Calculated properties

| Compound | Case | Method | Remark | E<sub>diss</sub> at 0 K [eV] |
|---|---|---|---|---|
| the gas-phase dissociation SeOF3⁻ → SeOF2 + F⁻ | - | ωB97M-V//ωB97X-D3(BJ) | not checked against measurements | 2.64 |
| loss of NH<sub>2</sub>⁺ from gaseous WF(NH<sub>2</sub>)⁺ to leave neutral WF | - | ωB97M-V//ωB97X-D3(BJ) | not checked against measurements | 8.13 |
| the gas-phase dissociation Ta(OEt)⁺ → Ta + OEt⁺ (rearranged) | - | ωB97M-V//ωB97X-D3(BJ) | not checked against measurements; includes a large, rough spin-orbit shift; a ground state's spin is unsure; an atom's spin-orbit lowering may be too small | 3.93 |
| gas-phase dissociation SiCpMe3⁺ → SiCpMe2 + CH3⁺ | - | ωB97M-V//ωB97X-D3(BJ) | not checked against measurements | 6.02 |
| gas-phase fragmentation of the Ir(SiH<sub>3</sub>)(CO)<sub>3</sub>⁻ anion to Ir(CO)<sub>3</sub>⁻ and neutral SiH<sub>3</sub> | - | ωB97M-V//ωB97X-D3(BJ) | not checked against measurements | 2.68 |
| the gas-phase dissociation ZrCl3(OMe)⁺ → ZrCl3 + OCH3⁺ (rearranged) | - | ωB97M-V//ωB97X-D3(BJ) | not checked against measurements | 1.57 |
| gas-phase dissociation SnMe3(SiH3)⁺ → SnMe2(SiH3) + CH3⁺ | - | ωB97M-V//ωB97X-D3(BJ) | not checked against measurements | 4.28 |
| the gas-phase dissociation ZrF2(NMe2)⁻ → ZrF(NMe2) + F⁻ | - | ωB97M-V//ωB97X-D3(BJ) | not checked against measurements; a ground state's spin is unsure | 4.30 |
| dissociation of gas-phase S(OH)⁻ into S and OH⁻ | - | ωB97M-V//ωB97X-D3(BJ) | not checked against measurements | 3.25 |
| the gas-phase dissociation AlF(OH)⁻ → AlF + OH⁻ | - | ωB97M-V//ωB97X-D3(BJ) | not checked against measurements | 3.13 |
| O loss from COCl<sub>2</sub>⁺ to give CCl<sub>2</sub>⁺ in the gas phase | - | ωB97M-V//ωB97X-D3(BJ) | not checked against measurements | 4.95 |
| I loss from GeI<sub>2</sub>⁺ to give GeI⁺ in the gas phase | - | ωB97M-V//ωB97X-D3(BJ) | not checked against measurements | 0.78 |
| Br⁻ + CrOBr<sub>2</sub> dissociation channel of isolated CrOBr<sub>3</sub>⁻ | - | ωB97M-V//ωB97X-D3(BJ) | not checked against measurements; unsure, as CCSD(T) disagrees | 2.77 |
| the gas-phase dissociation HfF2(NH3)⁺ → HfF2⁺ + NH3 | - | ωB97M-V//ωB97X-D3(BJ) | not checked against measurements | 2.60 |
| gas-phase release of a singly charged fluorine cation from CF<sub>3</sub>CO⁺ to form CF<sub>2</sub>CO | parent molecule: trifluoroacetyl radical | ωB97M-V//ωB97X-D3(BJ) | not checked against measurements | 12.72 |
| gas-phase release of a singly charged oxygen cation from TeO<sub>2</sub>Cl<sub>2</sub>⁺ to form TeOCl<sub>2</sub> | - | ωB97M-V//ωB97X-D3(BJ) | not checked against measurements | 4.63 |
| Cl loss from SiFCl<sub>2</sub>Br⁺ to give SiFClBr⁺ in the gas phase | - | ωB97M-V//ωB97X-D3(BJ) | not checked against measurements | 1.73 |
| the gas-phase dissociation SnH2(PH3)⁺ → SnH2⁺ (as loosely held pieces) + PH3 | - | ωB97M-V//ωB97X-D3(BJ) | not checked against measurements | 0.80 |
| gas-phase dissociation ZrCl3(NEt2)⁺ → ZrCl2(NEt2)⁺ (rearranged) + Cl | - | ωB97M-V//ωB97X-D3(BJ) | not checked against measurements | 3.18 |
| the gas-phase dissociation GeMe2⁺ → GeMe + CH3⁺ | - | ωB97M-V//ωB97X-D3(BJ) | not checked against measurements | 4.63 |
| gas-phase dissociation Zr(MeCp)⁻ → Zr⁻ + MeCp | - | ωB97M-V//ωB97X-D3(BJ) | not checked against measurements; spin-contaminated; an atom's spin-orbit lowering may be too small | 4.24 |
| gas-phase dissociation Ni(NMe2)⁻ → Ni⁻ + NMe2 | - | ωB97M-V//ωB97X-D3(BJ) | not checked against measurements; the double hybrid and the other functionals disagree; a ground state's spin is unsure | 1.96 |
| the gas-phase dissociation Hguan⁺ → CH3CHNC(N(CH3)2)NHCH(CH3)2 + CH3⁺ | parent molecule: N,N'-diisopropyl-N'',N''-dimethylguanidine | ωB97M-V//ωB97X-D3(BJ) | not checked against measurements | 5.84 |
| the gas-phase dissociation SiH3CH2SiH2Me⁺ → CH3SiH2CH2SiH2 + H⁺ | parent molecule: 1,3-disilabutane | ωB97M-V//ωB97X-D3(BJ) | not checked against measurements | 7.75 |
| the gas-phase dissociation Rh(NMe2)3⁻ → Rh(NMe2)2 + NMe2⁻ | - | ωB97M-V//ωB97X-D3(BJ) | not checked against measurements | 2.53 |
| gas-phase dissociation Hf(vinyl)Cl3⁻ → Hf(vinyl)Cl2⁻ + Cl | - | ωB97M-V//ωB97X-D3(BJ) | not checked against measurements | 4.93 |
| gas-phase dissociation SeMeBr⁻ → SeMe + Br⁻ | - | ωB97M-V//ωB97X-D3(BJ) | not checked against measurements | 0.44 |
| loss of NH<sub>3</sub>⁺ from gaseous Ir(CO)(NH<sub>3</sub>)⁺ to leave neutral Ir(CO) | - | ωB97M-V//ωB97X-D3(BJ) | not checked against measurements | 4.52 |
| gas-phase dissociation dmap⁺ (rearranged) → CH2NMe2⁺ + MeCHO | parent molecule: 1-dimethylamino-2-propoxyl radical | ωB97M-V//ωB97X-D3(BJ) | not checked against measurements | 0.71 |
| gas-phase dissociation Sn(vinyl)4⁺ → Sn(vinyl)3⁺ + C2H3 | - | ωB97M-V//ωB97X-D3(BJ) | not checked against measurements | 0.87 |
| gas-phase dissociation AlH2(vinyl)⁺ → AlH(vinyl) + H⁺ | - | ωB97M-V//ωB97X-D3(BJ) | not checked against measurements | 7.83 |
| gas-phase dissociation GeHMe2Cl⁻ → GeHMe2⁻ + Cl | - | ωB97M-V//ωB97X-D3(BJ) | not checked against measurements; the ion is at best metastable; a dipole-bound anion wouldn't show in this basis | 2.94 |